First-principles data

- Si(100)-(2×1), with one H on each dimer atom, etch step (*Si)2(*SiH)SiH + Cl2(g) → (*Si)2SiHCl + *SiHCl (Cl2 breaking the Si-Si dimer bond), 1.18 nm² cell: HSE06-D3(BJ)//r²SCAN+rVV10 (remark: r2SCAN+rVV10 missed its lab check on barriers; a lower path may exist) activation barrier relative to the adsorbed state 0.50 eV, transition-state energy relative to the separated reactants 0.27 eV, reverse barrier 3.76 eV, maximum energy climb along the reaction path, from any state to a later one 0.50 eV
- methylated amorphous SiO$_{2}$ with 2.8 Si-CH$_{3}$/nm² and 1.4 OH/nm² (model of SiOCH), reaction OH* + tBuCOOH → O2CtBu* + H2O (tBuCOOH = pivalic acid), 1.45 nm² cell: ωB97M-V//r²SCAN+rVV10 (remark: r2SCAN+rVV10 missed its lab check on barriers; one patch of a glass that a learned potential made; the slab may have a lower form) activation energy from the adsorbed state 1.01 eV, transition-state energy relative to the separated reactants 0.09 eV
- (2×1)-reconstructed Si$_{0.5}$Ge$_{0.5}$(100) with each dimer atom capped by one H, reaction Ge-H* + BuSH → Ge-SBu* + H2 (BuSH = butanethiol), 1.22 nm² cell: HSE06-D3(BJ)//r²SCAN+rVV10 (remark: r2SCAN+rVV10 missed its lab check on barriers; one random arrangement of the alloy) activation energy from the adsorbed state 1.69 eV, transition-state energy relative to the separated reactants 1.19 eV
- hydroxylated monoclinic HfO$_{2}$(001) surface with a bridging OH density of 7.6 nm⁻², reaction O-H* + SiMe3(NMe2) → O-SiMe3* + HNMe2 (first ligand exchange), 1.06 nm² cell: HSE06-D3(BJ)//r²SCAN+rVV10 (remark: r2SCAN+rVV10 missed its lab check on barriers) activation barrier relative to the adsorbed state 0.81 eV, transition-state energy relative to the separated reactants -0.26 eV, E$_{a}$,rev (from adsorbed products) 1.37 eV, E$_{a}$,overall incl. desorption (largest energy increase from any state to a later one) 0.81 eV